Computed values

[TASK] H_i near the nitrided SiO2/4H-SiC(11-20) interface, amorphous SiO2 layer, 2.3 Å away from interface 1, bonded to 1 nitrogen when the charge is +1 and to 1 silicon when it is -1 (remark: one site in one model; one charge is only metastable; its depth differs with its charge; the same calculation in HSE06 missed its lab check): thermodynamic charge-state transition energy (+1/0) measured from the valence band top of 4H-SiC = 3.74 eV
[TASK] P substituting for the Si of a Si dangling bond with three C back-bonds near the interface of Al2O3 on 4H-SiC(0001), 0.9 Å inside 4H-SiC from interface 1, Al2O3/4H-SiC on the (0001) Si face (remark: one site in one model; the same calculation in HSE06 missed its lab check): thermodynamic charge-state transition energy (+1/0) measured from the valence band top of 4H-SiC = 0.30 eV